| Formula | Case | Method | Remark | Desorption energy [eV] |
|---|---|---|---|---|
| otherwise unpassivated InSb(110) surface | reaction H* → H(g) (desorption of a radical) at a surface In atom, next to an unterminated Sb atom, 1.80 nm² supercell | HSE06-D3(BJ)//r2SCAN+rVV10 | not checked against measurements | 1.43 |